DFT results

We ran r2SCAN+rVV10 on Pb3ZrO5 (space group Pmma, No. 51) and found that its calculated band gap is 2.42 eV.

We ran r2SCAN+rVV10 on HgReCl6 (space group P3112) and found that its volume is 26.1 Å³/atom.

We ran r2SCAN meta-GGA on the (1 0 0) Cs4SiTe4 surface (space group P-43m, No. 215) and found that its surface energy is 0.05 J/m2.

When Cu3Ge2Sb5 (space group P3) is calculated with r2SCAN+rVV10, the energy of formation is 0.14 eV/atom.